WC predicts that cubic rhenium trioxide (Pm-3m, cubic) (remark: doubtful) has a density of states within about 0.2 eV of the Fermi energy of 0.217 states/eV per atom. optB86b-vdW gives CoNiGeSi (P21) a density of states within about 0.2 eV of the Fermi energy of 0.469 states/eV per atom. WC predicts that TiW4 (C2/m) has a density of states within about 0.2 eV of the Fermi energy of 0.611 states/eV per atom. GGA-PBEsol gives ε-tantalum mononitride (P-62m, hexagonal) (-3% biaxial strain in the (0001) plane) (remark: doubtful) a density of states within about 0.2 eV of the Fermi energy of 0.096 states/eV per atom. GGA-PBEsol gives Ti4FeIr2Cu (R-3m, rhombohedral) a density of states within about 0.2 eV of the Fermi energy of 0.769 states/eV per atom, a spin polarization P close to the Fermi level of 29.59 % and a largest atomic spin magnetic moment of 0.846 μB. r²SCAN gives FeB-type zirconium monosilicide (+3% biaxial strain in the (001) plane, other dimensions held) a density of states within about 0.2 eV of the Fermi energy of 0.250 states/eV per atom, a strain energy of 32.53 meV per atom and a mean in-plane stress (negative in compression) of 9.151 GPa. r²SCAN predicts that AuCdSn2 (P-3m1) (-1.5% biaxial strain in the (10-10) plane) has a density of states within about 0.2 eV of the Fermi energy of 0.341 states/eV per atom. GGA-PBEsol predicts that SnGe7 (Cm) (-2% biaxial strain in the (001) plane) has a density of states within about 0.2 eV of the Fermi energy of 0.034 states/eV per atom, a strain energy of 8.201 meV per atom and a mean in-plane stress (negative in compression) of -2.665 GPa.